DFT results

Compound  Symmetry  Case  Functional  Remark  Result  experiment
Sc7In  Fm-3m  -  rSCAN  -  formation energy -0.12 eV per atom  -
Ba2TiTaO6  Fm-3m  -  MACE-MPA-0 (machine-learned potential)  -  volume 13.8 Å³ per atom  -
V2Cr3  I4/mmm  -  PBEsol  -  density of states within about 0.4 eV of the Fermi level 0.751 states/eV per atom  -
TaSi  Pnma  +1% axial strain along [001] at fixed cross-section  SevenNet-0 (machine-learned potential)  -  energy relative to the unstrained cell 1.283 meV/atom; uniaxial stress, positive in tension 2.642 GPa  -
BaNi3Ag2  P6/mmm  -  PBEsol  -  formation energy 0.11 eV per atom  -
InGaAl2P2Sb2  P2  (001) plane strained biaxially by +1.2%  HSE06  -  theoretical band gap 0.88 eV  -
WC-type NbN  -  +3% shear, axes [11-20] and [1-100]  PBEsol  doubtful  electron-phonon coupling constant λ 0.099; electrons' mean free path at 300 K 22.72 nm  unstrained NbN (phase not stated): electron–phonon coupling constant 0.95 (femtosecond pump-probe reflectivity)
TeO3  Pnna  -  LDA  -  theoretical smallest direct gap 1.562 eV  -
TiVNi  I4mm  -  LDA  -  volume 12.6 Å³ per atom  -
TlCu3O2  P-3m1  -  r2SCAN  doubtful: it relaxed to a cell whose proportions differ from the given one's by over 8%  hole mass (harmonic mean over directions) 1.157 m_e  -
K2Sn2Se5O  P1  -  AK13  doubtful  mean electron effective mass 1.15 electron masses  -
CsRbThBaS4  P2/m  -  r2SCAN+SOC  -  formation energy -2.09 eV per atom  -
LaSCl  Pnma  -  DD-r2SCANH  -  theoretical smallest direct gap 3.230 eV  -
RbIBr2  P63/mmc  -  r2SCAN  -  hole mass (harmonic mean over directions) 2.110 m_e  -
HfZrCS  P63mc  -  r2SCAN  -  theoretical band gap 0.00 eV  -
InAl3Sb4  P-43m  3 GPa  GW (G0W0 from HSE06)  -  theoretical smallest direct gap 1.592 eV  -